crystal  case  functional  remark  result
aqueous cleavage of the Si-Ge bond of Si(OH)-Ge at a corner of a ten-atom cage cut from silicon and capped with H, as on a (111) face, with Si elsewhere (a cluster model of SiGe) by HF  3 extra explicit H2O, [etchant] = 1 M, associative pathway  ωB97M-V/SMD//B3LYP-D4  this method missed its lab check; rough, as its top isn't a saddle; ωB97M-V's barriers for Ge and SiGe are far above those from measured etch rates  gas-phase electronic energy component of the Gibbs free energy of activation at 25 °C 48.2 kJ mol⁻¹; implicit solvation term in ΔG‡ (25 °C) -34.6 kJ mol⁻¹; zero-point correction to the Gibbs free energy barrier at 25 °C 1.6 kJ mol⁻¹; thermal correction to ΔH‡ at 25 °C (ZPE not included) 1.9 kJ mol⁻¹; entropy term (-TΔS) of the free energy barrier at 25 °C 46.9 kJ mol⁻¹
a-In–Ga–Zn–O with cation ratio In:Ga:Zn = 3:2:1  O atom (neighbours Ga at 1.88 Å (which has 3 O), Zn at 1.93 Å (4 O), In at 2.14 Å (6 O); 2.49 Å from the defect) at an O vacancy holding one H (charge -1; as H on metal; the missing O was bonded to 2 In and 2 Ga; nearest metals Ga at 1.6 Å, In at 2.1 Å, Ga at 2.2 Å, In at 2.8 Å and Zn at 3.4 Å)  DFT (r2SCAN)  not checked against measurements; a learned potential made the glass; it may ionize in a larger cell; metals trap two of the electrons, and in HSE06 such forms are almost never as stable as charge +1; without the cell's charged background, about 0.2 eV higher per unit of positive charge; with the core hole its sign may differ  initial-state chemical shift of the O 1s binding energy from its mean in the defect-free film -0.47 eV; initial-state O 1s core-level binding energy shift relative to the same atom in the defect-free structure -0.42 eV
gaseous SnH2Et  name: ethyldihydridotin  binary-encounter-Bethe (BEB) theory on Hartree-Fock orbitals with an ωB97M-V threshold  this method missed its lab check  peak total electron-impact ionisation cross-section 10.7 Å²
Cd-doped InAlP2 (P-4m2, 6.25% of In sites substituted, 6.8×10²⁰ cm⁻³)  ordered alloy, periodic dopants in charge state q = 0, undoped lattice parameters from r2SCAN  DFT (r2SCAN)  the same calculation in HSE06 missed its lab check  effect of spin-orbit interaction on the optical effective mass m*_opt (pure host, rigid bands, equal hole count) 3 %